First-principles data

When Al4SbSe3 [I4/mmm] is calculated with DFT (PBEsol), the density of electronic states g(E) within roughly 0.2 eV on either side of the Fermi level is 0.353 states/eV per atom.